With DFT (r2SCAN), we obtain for Sc2PdSi3 (space group Cm, no. 8) a field gradient Vzz (Pd) of 4.35 ×10²¹ V/m², a field gradient's asymmetry (Pd) of 0.42, a quadrupole coupling size (Pd) of 69.4 MHz and a highest NQR line (Pd) of 20.2 MHz.

With DFT (r2SCAN), we obtain for CrRhPt4 (space group Fddd, no. 70) an energy of formation of -0.2 eV per atom.

Calculations on LaFeRhSi2 (space group I-4m2) with r2SCAN + spin-orbit coupling yield a magnetic anisotropy constant of -1.26 MJ/m³ and a magnetic anisotropy energy of -0.68 meV per magnetic atom.

With DFT (r2SCAN), we obtain for Mn3Rh5B2 (space group P4/mbm) a net moment of 0.0 μB per atom.

With DFT (r2SCAN), we obtain for La3AsO3 (space group C2/m, no. 12) a mean electron mass of 1.40 electron masses.

Calculations on Ni3Pt (space group I4/mmm, no. 139) with DFT (r2SCAN) yield a sizes of spin moments (with spin-orbit coupling, Ni) of 0.86 μB, a sizes of spin moments (with spin-orbit coupling, Pt) of 0.34 μB and a net spin moment (with spin-orbit coupling) of 2.69 μB per formula unit.

With DFT (r2SCAN), we obtain for MgAg2ZnIn (space group P3m1, no. 156) an interband ε2 (0.5 eV) of 21, an interband ε2 (0.75 eV) of 11, an interband ε2 (1 eV) of 11, an interband ε2 (1.25 eV) of 9.3, an interband ε2 (1.5 eV) of 8.4 and an interband ε2 (2 eV) of 31.

Calculations on CsRbCa2P2 (space group P4mm, no. 99) with r2SCAN+rVV10 yield an electron mass (in the ab plane) of 0.30 m_e and an electron mass (along c) of 0.44 m_e.

Calculations on PmHICl (space group R3m, no. 160) with r2SCAN+rVV10 (remark: 4f levels left out) yield a calculated band gap of 3.8 eV.

Calculations on CuMg3O4 (space group Cmmm, no. 65) with DFT (r2SCAN) yield an electron density of states mass of 1.8 m_e, an effective density of conduction states at 300 K of 5.9e+19 per cm³, a distance to the next conduction band of its spin of 2.72 eV, a hole mass of 1.8 m_e, a hole density of states mass of 3.8 m_e and an effective density of valence states at 300 K of 1.8e+20 per cm³.

With r2SCAN + spin-orbit coupling, we obtain for C2H12ClNNa2O8P2 (space group P2_1/m, no. 11) a valence spin splitting of 0.00 meV, a valence spin splitting coefficient α of 0.00 eV Å, a conduction spin splitting of 0.00 meV and a conduction spin splitting coefficient α of 0.00 eV Å.

With DFT (r2SCAN), we obtain for Bi2MgRhO6 (space group P2_1/c, no. 14) a net moment of 0.1 μB per atom.